DFT (PBEsol) predicts that GaAlN2 (P3m1) (uniaxially strained by +1% along [1-100]) (remark: without LO-TO splitting) has a top optical phonon of 697 cm-1. PET-OMat-S (machine-learned potential) predicts that CdPbSe2 (P3m1) (remark: without LO-TO splitting) has a top optical phonon of 164 cm-1. DFT (PBE) predicts that Al2AsSb (R3m) ((11-20) biaxial strain, ε∥ = +2%, ε⊥ = 0) (remark: without LO-TO splitting) has a top optical phonon of 328 cm-1. MACE-MPA-0 (machine-learned potential) predicts that PtSiCSn (P3m1) (remark: without LO-TO splitting) has a top optical phonon of 686 cm-1.